Within transition-state theory on r²SCAN+rVV10 (no better than guessing on published processes), the initial uptake of (1-ethyl-1,4-cyclohexadiene)(ethylbenzene)ruthenium after the inhibitor bis(dimethylamino)dimethylsilane (100 Pa; a full layer wherever it stays) on bare TiN(100) versus amorphous Si3N4 with 4.3 NH2 and 4.3 NH per nm² (precursor at 10 Pa) (remark: this method missed its lab check on sticking probabilities; first steps on ideal surfaces, not a film's selectivity; one patch of a glass that a learned potential made; the limits are for a further step that takes 1 s or no time; the slab has a lower form; this approach missed its lab check on selectivity; uptake on Si3N4 is rough; uptake on TiN(100) is rough) is found to have a lower bound of log10 of the TiN(100)-to-Si₃N₄ uptake-rate ratio at 150 °C of -12.8 and an upper limit of log10 of the uptake rate on TiN(100) over that on Si₃N₄ at 150 °C of -10.5.